First-principles data

| Formula | Space group | Case | Method | Theoretical band-gap energy [eV] |
|---|---|---|---|---|
| CaHfPt2 (010) | Amm2 | 5.1 Å film | DFT-PBEsol | 0.00 |